Computed values

formula; space group; system; theory; remark; result
bare Al(111) surface; -; "O atom (in C4H10AlO; bonded to C and Al, and to Al of the surface) of the adsorbed product of the step AlMe2(OiPr) → AlMe(OiPr)* + Me*, coverage 0.91 per nm²"; r2SCAN+rVV10; the product may have lower forms; "bond length O-C 1.46 Å; bond length O-Al 1.83 Å; bond length O-Al (to the surface) 1.89 Å; height above the adsorbate-free surface's top heavy atom 2.1 Å"
4H-SiC; P63mc; Al on Si's site next to interstitial O, 4H polytype, charge 0, Cs symmetry; RPBE at r2SCAN's lattice; -; bond length O-C (at the defect) 1.381 Å
pristine (101) facet of anatase TiO2; -; "O atom (bonded to C, and to Ti of the surface; one of 2 alike) of intact adsorbed Mo(CO)6, coverage 0.86 per nm²"; r2SCAN+rVV10; -; "bond length O-C 1.15 Å; bond length O-Ti (to the surface) 2.58 Å; height above the adsorbate-free surface's top heavy atom 1.6 Å"
amorphous Al2O3 with 7.2 OH per nm²; -; "O atom (bonded to C and Si; accepting an H bond from N, accepting an H bond from O) of intact adsorbed (3-aminopropyl)triethoxysilane, coverage 0.45 per nm²"; r2SCAN+rVV10; "one small patch, and a learned potential made the glass; the surface is metastable, as it has a lower form"; "bond length O-C 1.45 Å; bond length O-Si 1.66 Å; hydrogen-bond length from H to its acceptor (accepted from O) 1.94 Å; hydrogen-bond length from H to its acceptor (accepted from N) 2.07 Å; height above the adsorbate-free surface's top heavy atom 1.3 Å"
clean (110)-oriented GaAs surface; -; "O atom (in CH3O; bonded to C, and to Ga of the surface) of the adsorbed product of the step MeOH → OMe* + H* (MeOH dissociates at a bond to H), coverage 0.74 per nm²"; r2SCAN+rVV10; the product may have lower forms; "bond length O-C 1.41 Å; bond length O-Ga (to the surface) 1.81 Å; height above the adsorbate-free surface's top heavy atom 1.1 Å"
bare Ru(0001) surface; -; "O atom (bonded to C and Hf, and to Ru of the surface; one of 3 alike) of intact adsorbed Hf(OEt)4, coverage 0.63 per nm²"; r2SCAN+rVV10; -; "bond length O-C 1.42 Å; bond length O-Hf 2.10 Å; bond length O-Ru (to the surface) 2.13 Å; height above the adsorbate-free surface's top heavy atom 2.2 Å"
bare Pt(111); -; "O atom (in C4O4W; bonded to C; one of 4 alike) of the adsorbed product of the step W(CO)5* → W(CO)4* + CO* (earlier: W(CO)6 dissociates at its bond to CO), coverage 0.94 per nm²"; r2SCAN+rVV10; "the program warned about the relaxation's electronic state; the product may have lower forms"; "bond length O-C 1.15 Å; height above the adsorbate-free surface's top heavy atom 3.0 Å"
TMS-functionalized α-cristobalite SiO2(101) with 2.4 O-TMS and 2.4 OH per nm²; -; "O atom (in a molecule with no bond to the surface; bonded to C and Hf) of intact adsorbed Hf(MeCp)2Me(OMe), coverage 0.61 per nm²"; r2SCAN+rVV10; one of several forms of this termination; "bond length O-C 1.39 Å; bond length O-Hf 1.94 Å; height above the adsorbate-free surface's top heavy atom 0.2 Å"